RPBE on r2SCAN+rVV10 geometries gives a shorted capacitor of polar (Pca21) Hf0.5Zr0.5O2 (111) between Ir(111) electrodes (6 cation planes thick, ordered alloy, fcc Ir strained to fit the film, abrupt single-domain model, polarization counted from cubic fluorite, with 1/2 F added for each outermost cation at its top interface, polarized away from the top interface) (remark: not checked against measurements; includes any change in the interface's reconstruction) an energy change from the stoichiometric interface (relative to F2 at 0 K, uncorrected) of -2.37 eV per F added.

rev-vdW-DF2 predicts that Cl(ads) on NiSi₂(111) (Si termination, PF₃ precoverage 1.7 nm⁻²) (1.15 nm² surface supercell) (remark: this method missed its lab check on clean surfaces; an adsorbed state may be short-lived) has an adsorption energy E_ads (negative = bound) of -3.66 eV and a shift in adsorption energy vs. the clean surface (positive if weaker) of -0.09 eV.

ωB97M-V/C-PCM//B3LYP-D4 gives aqueous Ge-Si scission with HF as the etching species (GeH₂(SiH₃)-SiH₃ cluster for SiGe) (6 additional explicit water molecules, 1 M etchant, direct pathway without adduct formation) (remark: this method missed its lab check; ωB97M-V's barriers for Ge and SiGe are far above those from measured etch rates) a ΔG‡ at 25 °C (maximum rise in G from the reactants or any prior minimum) of 178.3 kJ mol⁻¹ and a log10 of the Eyring rate constant per bond (s⁻¹) at 25 °C and 1 M etchant of -18.4.

HSE06 on r2SCAN geometries predicts that an O atom (bonded to 3 Ga; 2.93 Å from the defect) at an O vacancy holding one H (charge +1; as H on metal; the missing O was bonded to 3 Ga; nearest metals Ga at 1.9 Å, Ga at 2.2 Å, Ga at 2.5 Å, Ga at 3.4 Å and Ga at 3.4 Å) in amorphous In-Ga-O with In:Ga = 1:5 (remark: such values missed their lab check; a learned potential made the glass; includes a lasting rearrangement of the glass) has a ¹⁷O QCC (C_Q) of 4.62 MHz.

transition-state theory on r2SCAN+rVV10 predicts that the reaction S-S + HCl → S-Cl + H-S of one molecule with one S-S bond in GeS₂ with an amorphous structure (at one 2.06 Å bond picked for a low transition state, with the attacked S bonded to 1 S and 1 Ge, and the leaving S to 2 S at an angle of 107° to the bond) (remark: not checked against measurements; a learned potential made the glass; the highest of 3 saddles; a higher saddle may lie on the way; no tunnelling or back reaction) has a log10(A/s⁻¹) at 25 °C (ZPE term included in A) of 12.3, a log10 of the rate constant in s⁻¹ from the pre-reaction complex at 400 °C of 2.8, a common logarithm of the rate per bond in s⁻¹ at sorption equilibrium with 1 bar of gas at 400 °C of -2.6, a log10(A/s⁻¹) at 400 °C (ZPE term included in A) of 12.0, a log10 of the rate constant in s⁻¹ from the pre-reaction complex at 900 °C of 6.7 and a common logarithm of the rate per bond in s⁻¹ at sorption equilibrium with 1 bar of gas at 900 °C of 1.0.

HSE06 on r2SCAN geometries gives an added Mn atom in a-InGaZnO₄ (lowest-energy site per supercell, averaged over supercells) (remark: not checked against measurements; a learned potential made the glass) an ε(4+/3+) − Ev of 0.65 eV.

rev-vdW-DF2 predicts that AlH(CH₂CHCH₂) adsorbed on the (100) facet of NiAl with Al as the terminating layer (remark: this method missed its lab check; some starts fell apart, so it may be short-lived) has an E_form (ref. Al(s), CH₄(g), H₂(g)) of 1.28 eV.

HSE gives the (B_{Si} + V_{O}) complex in HfSiO₄ (space group I4₁/amd, tetragonal) (charge 0, spin 1/2, about Cs symmetry, nucleus: B with 3 O at 1.39 Å, part of the defect, 4.13 Å from the atom with the most spin) (remark: in a test radical the isotropic part was over 25% off the all-electron value) a principal ¹¹B hyperfine coupling constant of smallest magnitude of 1.45 MHz, an intermediate-magnitude principal value of the ¹¹B hyperfine tensor of -1.86 MHz, a largest-magnitude principal value of the ¹¹B hyperfine tensor of -2.73 MHz and a core-polarization contribution to the ¹¹B isotropic hyperfine coupling constant of -0.61 MHz.

r2SCAN with a full core hole predicts that an O atom (of a hydroxyl; neighbours Ga at 1.89 Å (which has 4 O), In at 2.35 Å (6 O), Zn at 2.38 Å (5 O); H at 0.970 Å; 0.97 Å from the defect) at interstitial H (charge +1; as a hydroxyl; nearest metals Ga at 2.4 Å, In at 2.7 Å, Ga at 3.0 Å, Zn at 3.1 Å and Ga at 3.4 Å) in amorphous multicomponent oxide with In, Ga and Zn cations in a mole ratio of 1:4:1 (broadened by 1 eV, energy scale aligned to the experimental peak of ZnO) (remark: such values missed their lab check; a learned potential made the glass) has an onset energy of the oxygen K-edge NEXAFS spectrum at the 0.25 Mb level of 533.78 eV, an O K-edge XAS centroid (528–548 eV) of 539.46 eV, an energy of the 1st of 2 peaks in the oxygen K-edge X-ray absorption spectrum of 536.4 eV and a photon energy of O K-edge absorption peak 2 of 2 of 539.8 eV.

optB86b-vdW on r2SCAN geometries gives Sc_{Ti} in TiN (space group Fm3̄m, cubic) (remark: not checked against measurements) a heat of solution of scandium (references: bulk Sc and bulk Ti) of -0.32 eV.

PBEsol on r2SCAN geometries predicts that magnesium diffusion via vacancies in ScAl (space group Pm3̄m, cubic) (Al-site substitutional–vacancy pair, vacancy also on the Al site) (remark: not checked against measurements; the whole cell distorts, so it may depend on the cell's size; an upper bound; activation energies built on it missed their lab check) has a migration barrier in all three dimensions of 2.72 eV and a highest saddle-point energy for solute jumps, relative to the most stable solute–vacancy pair of 2.25 eV.

r2SCAN+rVV10 gives manganese-doped zinc blende ZnO, 25 at.% on the cation sublattice (zero stress, one Zn₃₆Mn₁₂O₄₈ special quasirandom structure (SQS)) (remark: an electronic state is unsure) an effective coordination of Zn atoms of 4.0, an average bond length lav of Zn of 1.969 Å, an effective coordination of Mn atoms of 4.0, an average bond length lav of Mn of 2.033 Å, an effective coordination of O atoms of 4.0 and an average bond length lav of O of 1.983 Å.

r2SCAN+rVV10 on rescaled rev-vdW-DF2 geometries predicts that Nb in place of one Si atom 4.6 Å below the Si/Ti-terminated C54-TiSi2(131) surface (axes a < b < c) (remark: the same calculation in rev-vdW-DF2 missed its lab check on pure metals) has a formation energy of substitutional Nb on the Si site (referenced to the elemental solids) of 1.48 eV.

optB86b-vdW on r2SCAN geometries predicts that Mo migration by the vacancy mechanism in IrO2 (space group P42/mnm) (on Ir's site, paired with a vacancy of Ir) (remark: the same calculation in r2SCAN missed its lab check; a lower path may be missing) has an Ea for diffusion at constant cv of 3.68 eV.

GGA-PBEsol gives the band of the Al-Cl stretch of Cl bonded to Al (one mode per cell) at the reacting site after the step AlCl3 → AlCl2* + Cl* on bare Ir(111) (1.0 nm² cell) (remark: not checked against measurements; the product may have lower forms) an integrated IR absorption intensity per cell, polarised along the surface normal of 55 km/mol.

r2SCAN on r2SCAN+rVV10 geometries gives a surface Pt atom (bonded to H and 9 Pt, and to Ge of the adsorbate; 0.1 Å above the adsorbate-free surface's top heavy atom; one of 3 alike) beside reacted GeH4 (split into GeH (on Pt) and 3 × H (on Pt)) on clean Pt(111) surface (coverage 0.94 × 10¹⁴ cm⁻²) (remark: other products may be lower) a ground-state q_Bader(Pt) of -0.18 e and a Pt Bader charge (core-hole state, incl. hole charge) of -0.09 e.